Simulation summary

We ran mBEEF on Nb4W3 (space group C2/m) and found that its electronic density of states near the Fermi level (within about 0.4 eV) is 0.758 states/eV per atom.
We ran optPBE-vdW on Cr4NiGaS8 (space group F-43m) and found that its electronic density of states near the Fermi level (within about 0.4 eV) is 0.432 states/eV per atom, its spin polarization around the Fermi energy is 61.60 % and its maximum atom-resolved spin moment is 2.706 μB.
When Y3RhPd2Sn3 (space group P31m) is calculated with DFT (r2SCAN) (remark: doubtful: the k-mesh, or the interpolation on it, may be too coarse), the electronic density of states near the Fermi level (within about 0.4 eV) is 0.382 states/eV per atom.
When La8PdSn2 (space group C2/m) is calculated with hybrid DFT (HSE06), the electronic density of states near the Fermi level (within about 0.4 eV) is 0.804 states/eV per atom.
We ran DFT-PBEsol on Ti7RhAl4C4 (space group C2/m) (close pair) and found that its electronic density of states near the Fermi level (within about 0.4 eV) is 0.419 states/eV per atom and its E_int of the pair (< 0 for attraction) is -0.650 eV.
We ran rMS-RPBEl on PdPtGe (space group P31m) and found that its electronic density of states near the Fermi level (within about 0.4 eV) is 0.229 states/eV per atom.
When Pd substituting for Ni in FeCo4Ni4 (space group I4/mmm) (1 in 12) is calculated with DFT-PBEsol, the electronic density of states near the Fermi level (within about 0.4 eV) is 1.093 states/eV per atom, the spin polarization around the Fermi energy is -56.13 %, the total spin magnetic moment of the cell is 34.51 μB and the maximum atom-resolved spin moment is 2.636 μB.
We ran hybrid DFT (HSE06) on NbWCN (space group Cm) and found that its electronic density of states near the Fermi level (within about 0.4 eV) is 0.110 states/eV per atom.
When Y6RhZn (space group C2/m) is calculated with vdW-DF-C09, the electronic density of states near the Fermi level (within about 0.4 eV) is 1.280 states/eV per atom.
We ran DFT-PBEsol on MoRu2 (space group P3m1) and found that its electronic density of states near the Fermi level (within about 0.4 eV) is 0.923 states/eV per atom.
When a Pd dopant on a Ru site in LaRu2Ga2 (space group I4/mmm) (1 in 10) is calculated with BEEF-vdW, the electronic density of states near the Fermi level (within about 0.4 eV) is 0.671 states/eV per atom.
We ran DFT (r2SCAN) on a Mn dopant on a Fe site (next to 1 Co, 10 Fe and 3 Pd) in Fe6CoPd (space group R-3m) (1 in 24) and found that its electronic density of states near the Fermi level (within about 0.4 eV) is 0.496 states/eV per atom, its spin polarization around the Fermi energy is -46.68 %, its total spin magnetic moment of the cell is 76.61 μB and its maximum atom-resolved spin moment is 3.647 μB.